First-principles data

| Crystal | System | Theory | Remark | Result |
|---|---|---|---|---|
| a parallel bilayer of PtS2 in AbC BcA stacking | sites lettered from the bottom, anions in capitals | rev-vdW-DF2 | not checked against measurements; sensitive to the choice of valence shells | ΔE<sub>stack</sub> vs. AbC AbC 47.61 meV per unit cell; interlayer distance between facing atomic planes 2.993 angstrom |
| gas-phase dissociation As(OMe) → As + OCH3 | - | B2GP-PLYP-D3(BJ)//ωB97X-D3(BJ) | not checked against measurements | BDE at 0 K 2.73 eV |
| HfCl<sub>4</sub> on mono-F-terminated Si(100)-(2×1), both dimer atoms carrying one F each | non-dissociative adsorption, θ = 0.85 nm⁻² | r²SCAN+rVV10 | at best metastable, as a reacted form is lower in r2SCAN+rVV10 | substrate deformation energy E<sub>def</sub>,sub 0.13 eV; E(adsorbate in adsorbed geometry) − E(relaxed free adsorbate) 0.11 eV; ΔE<sub>int</sub> of the deformed adsorbate and slab -0.88 eV; dispersion component of the adsorption energy from the nonlocal correlation functional -0.46 eV; zero-point vibrational energy difference upon adsorption 0.02 eV; highest-frequency harmonic mode of the adsorbate 394 cm⁻¹ |
| amorphous oxide of In and Ga in the atomic ratio 1:5 | Ga atom (bonded to 5 O; 3.94 Å from the defect) at interstitial H (charge -1; as H on metal; nearest metals Ga at 1.7 Å, Ga at 1.8 Å, Ga at 2.3 Å, Ga at 2.8 Å and In at 3.3 Å) | LAK on r²SCAN geometries | such values missed their lab check; a learned potential made the glass; usually not the lowest form at this charge | ⁷¹Ga NMR quadrupolar coupling parameter C_Q 16.8 MHz |